Q: What does DFT (r2SCAN) give for a Ce$_\text{Ga}$ center in AlGa$_3$P$_4$ (No. 215) (ordered alloy)?
A: The shortest Ce–P separation, defect charge +1 is 2.63 Å, the displacement of Ce from the lattice site in charge state +1 is 0.80 Å, the shortest Ce–P separation, defect charge 0 is 2.70 Å and the displacement of Ce from the lattice site in charge state 0 is 0.19 Å.